gas-phase dissociation Si(tBu)F2 → Si(tBu)F + F | ωB97M-V//ωB97X-D3(BJ) (remark: not checked against measurements) | D_0 5.09 eV